| formula | system | functional | remark | result |
|---|---|---|---|---|
| the reaction SiHOC(CH3)(CHC(CH3)(O))* → SiOC(CH3)(CHC(CH3)(O))* + H* on Ir(111) | - | RPBE//rev-vdW-DF2 | - | Ea from the adsorbed reactant 0.42 eV |
| loss of the CH3C(O)CHC(CH2)O ligand from Mo(CH3C(O)CHC(CH2)O)* to the Mo(111) surface, leaving Mo* | - | RPBE//rev-vdW-DF2 | the barrier may be far too high, as the path may not begin at the reactant's lowest pose | Ea from the adsorbed reactant 0.29 eV |
| the reaction Me-amd* → CH3CNCH3* + CH3N* on Ni/Si-terminated NiSi(111) | Me-amd: N,N'-dimethylacetamidinate | r2SCAN+rVV10//rev-vdW-DF2 | the same calculation in rev-vdW-DF2 missed its lab check | Ea from the adsorbed reactant 0.49 eV |
| surface reaction Mo(NH3)F2(ads) → Mo(NH2)F2(ads) + H(ads) on the Mo/N-terminated (001) plane of β-Mo2N | - | optB88-vdW//rev-vdW-DF2 | the same calculation in rev-vdW-DF2 missed its lab check | Ea from the adsorbed reactant 1.07 eV |
| isomerization of adsorbed cyclo[BBB] to adsorbed open-chain BBB on the (211) surface of rhodium | - | RPBE//rev-vdW-DF2 | the saddle has no imaginary mode on a rigid slab; the barrier may be too low, as DFT didn't follow the whole path | Ea from the adsorbed reactant 0.07 eV |
| AlH(N(CH3)2)* → AlH* + N(CH3)2* on Al/Rh-terminated RhAl(110) | - | RPBE//rev-vdW-DF2 | - | Ea from the adsorbed reactant 1.44 eV |
| breakdown of SiH2N(CH3)2 already adsorbed on Co/Si-terminated CoSi(100) into N(CH3)2* and SiH2* | - | RPBE//rev-vdW-DF2 | further bonds break past the saddle | Ea from the adsorbed reactant 1.17 eV |
| surface reaction CH* → C* + H* over the Al-terminated (110) plane of Al3Ti | - | rev-vdW-DF2 | this method missed its lab check | Ea from the adsorbed reactant 1.22 eV |
| elementary step SiHBr3* + * → SiBr3* + H* on TaSi2(10-12) with Si termination | - | rev-vdW-DF2 | this method missed its lab check; the saddle is mainly another motion than the bond's breaking | Ea from the adsorbed reactant 0.08 eV; transition-state energy relative to the gas-phase reactant -0.42 eV |
| elementary step CCHCHCHC* + * → CHCHC* + CHC* on Ru(10-11) | - | optB88-vdW//rev-vdW-DF2 | the same calculation in rev-vdW-DF2 missed its lab check | Ea from the adsorbed reactant 1.15 eV |
| *SiH2N(CH3)2 → *N(CH3)2 + *SiH2 on the Si-terminated (111) facet of NiSi2 | - | rev-vdW-DF2 | this method missed its lab check | Ea from the adsorbed reactant 0.31 eV |
| elementary step CH2C(O)CHCO* + * → CH2C(CH)O* + CO* on Ni(111) | - | r2SCAN+rVV10//rev-vdW-DF2 | the same calculation in rev-vdW-DF2 missed its lab check | Ea from the adsorbed reactant 0.84 eV |
| the reaction SiBrCH3* → CH3* + SiBr* on Si-terminated tetragonal MoSi2(112) | - | RPBE//rev-vdW-DF2 | the surface itself rearranges | Ea from the adsorbed reactant 1.26 eV |
| reaction Ti(N(CH3)2)2(NH)Cl2* → Ti(N(CH3)2)2(HCl)NCl* on N/Ti-terminated TiN(100) | - | RPBE//rev-vdW-DF2 | - | Ea from the adsorbed reactant 1.72 eV |
| reaction iPr-amd* → CH3CH(CH3)NCCH3* + CH3CH(CH3)N* on Si-terminated CoSi2(111) | iPr-amd: N,N'-diisopropylacetamidinate | r2SCAN+rVV10//rev-vdW-DF2 | the same calculation in rev-vdW-DF2 missed its lab check | Ea from the adsorbed reactant 0.95 eV |
| the reaction CoH(PF3)4* → Co(PF3)4* + H* on Al/Co-terminated CoAl(110) | - | r2SCAN+rVV10//rev-vdW-DF2 | the same calculation in rev-vdW-DF2 missed its lab check; the slab's lower magnetic state isn't used | Ea from the adsorbed reactant 0.38 eV; transition-state energy relative to the gas-phase reactant -0.24 eV |
| the reaction Ta(N(CH3)2)* → Ta(CH3NCH2)* + H* on N-terminated ε-TaN(10-11) | - | rev-vdW-DF2 | this method missed its lab check; the barrier may be too low, as DFT didn't follow the whole path | Ea from the adsorbed reactant 0.51 eV |
| elementary step AlH(CH3)2Br* + * → Al(CH3)2Br* + H* on Al3Ta(110) with Al termination | - | optB88-vdW//rev-vdW-DF2 | the same calculation in rev-vdW-DF2 missed its lab check | Ea from the adsorbed reactant 0.55 eV |
| bond scission in adsorbed CH2 yielding CH* + H* on the Si/Ti-terminated (131) plane of the C54 polymorph of TiSi2 (Miller indices for a < b < c) | - | rev-vdW-DF2 | this method missed its lab check | Ea from the adsorbed reactant 0.80 eV |
| *SiClCH3 → *CH3 + *SiCl on the Si-terminated (110) facet of Mo3Si | - | RPBE//rev-vdW-DF2 | - | Ea from the adsorbed reactant 1.25 eV |
| dissociation of SiIN(C(CH3)(NCH(CH3)2))(CH(CH3)2)* into iPr-amd* and SiI* on Ni-terminated δ-Ni2Si(100) (b < a < c setting) | iPr-amd: N,N'-diisopropylacetamidinate | optB88-vdW//rev-vdW-DF2 | the same calculation in rev-vdW-DF2 missed its lab check; the surface itself rearranges; the barrier may be too low, as DFT didn't follow the whole path | Ea from the adsorbed reactant 0.80 eV |
| reaction Al(N(CH3)2)(hfac)* → Al(N(CH3)2)* + hfac* on Al-terminated θ-CuAl2(001) | hfac: hexafluoroacetylacetonate | rev-vdW-DF2 | this method missed its lab check; the barrier may be too low, as DFT didn't follow the whole path; the barrier may be far too high, as the path may not begin at the reactant's lowest pose | Ea from the adsorbed reactant 1.02 eV |